| crystal | space group | method | refractive index at 589 nm (across c) | refractive index at 589 nm (along c) |
|---|---|---|---|---|
| PdK2RbF5 | P4/mbm | r²SCAN shifted to the HSE06 gap | 1.52 | 1.54 |